According to r2SCAN+D3(BJ)+SOC, Mg2VI6 (P-31m) has a highest spin moment of any atom of 2.654 Bohr magnetons and a largest absolute orbital contribution to an atom's magnetic moment of 0.014 Bohr magnetons. At the DFT-LDA level, ZnMnO$_{3}$ (R$\bar{3}$) shows a highest spin moment of any atom of 2.912 Bohr magnetons.